Calculated properties

[HISS+SOC] rhombohedral SrTl2Se2O8 (R-3m): bulk modulus B = 23 GPa
[PBE] cubic Hf9Fe6CoIn14 (Fm-3m): magnetic moment per atom = 0.00 Bohr magnetons per atom